DFT results

| Compound | Space group | Case | Theory | Remark | Result |
|---|---|---|---|---|---|
| Al2 Ga2 S3 Se3 | Cm, No. 8 | - | rev-vdW-DF2 | doubtful: it includes the strain energy of another functional's geometry | formation energy -0.78 eV per atom |
| willemite-II Si₃N₄ | - | vanadium dopant on a Si site, on 1 of 12 sublattice sites | DFT-PBE | - | total spin moment ms of the cell 0.999 μB; maximum spin magnetic moment on a single atom 0.933 μB |
| X1-La₂SiO₅ | - | Sb dopant on a Si site (SbSi), on 1 of 4 sublattice sites | RPBE | - | total spin moment ms of the cell 1 μB; maximum spin magnetic moment on a single atom 0.329 μB |
| ordered Ge₀.₇₅Si₀.₂₅ | Pmn2₁, No. 31 | - | DFT-PBEsol | - | a 3.957 angstrom; b-axis length 6.533 angstrom; c lattice constant 6.851 angstrom; mass density 4.612 g/cm3; mean nearest-neighbor separation 2.406 angstrom; average nearest-neighbor distance around Si (CN = 4) 2.408 angstrom |
| Ag1 La3 S7 Si1 | P6₃, No. 173 | neutral Ar interstitial defect (Arᵢ), relative to the pure elements, supercell of 24 atoms | vdW-DF-cx | doubtful: it includes the strain energy of another functional's geometry | formation energy E_f 2.63 eV |
| Ge4 Sc1 Ta1 (110) | F222, No. 22 | film 4.4 angstroms in thickness | WC | - | theoretical energy band gap 0.00 eV |
| ZnCdTi2O6 | R3 | neutral Zn-on-Cd antisite, 40-atom cell, from the pure elements | DFT-r2SCAN | - | formation energy E_f -0.40 eV |
| O2 V1 | - | (100) surface slab, thickness ≈ 9 Å | DFT-PBEsol | - | electron work function 5.70 eV |
| ordered W₀.₅Mo₀.₅ | Cmme, No. 67 | neutral W-on-Mo antisite defect (WMo), simulation box of 36 atoms | DFT-PBEsol | - | electronic DOS in a window of about ±0.4 eV centered on the Fermi energy 0.538 states/eV per atom |
| Ge1 S1 | - | Sb dopant on a S site (SbS) in a sheet, 6.25% Sb substitution | DFT-HSE06 | doubtful: the step to a band edge, which was taken from another method's bands, may not hold here | theoretical energy gap between occupied and unoccupied states 0.297 eV |
| HfVN2 | P-6m2 | - | DFT-PBE | - | a 2.969 angstrom; c lattice constant 5.361 angstrom; mass density 10.45 g/cm3; mean nearest-neighbor separation 2.147 angstrom; minimum nearest-neighbour distance 2.116 angstrom |
| fluorite-type CoSi₂ (111) | - | film 12.3 angstroms in thickness | DFT (LDA) | doubtful: it includes the strain energy of another functional's geometry | specific surface energy 1.87 J/m2 |
| Al1 As2 Ga2 P1 | P1, No. 1 | - | DFT-PBEsol | - | mean atomic volume 21.9 Å³ per atom |
| Al2Cl3F3 | Fmmm | - | SevenNet-l3i5 (machine-learned potential) | - | incompressibility 73 GPa |
| Ba3 O9 Sn1 Zr2 | P-3m1, No. 164 | - | MACE-MPA-0 (machine-learned potential) | - | mean atomic volume 15.1 Å³ per atom |
| ordered Al₀.₂₅Ga₀.₇₅N | P-43m, No. 215 | - | DFT-PBEsol | - | mean atomic volume 11.1 Å³ per atom |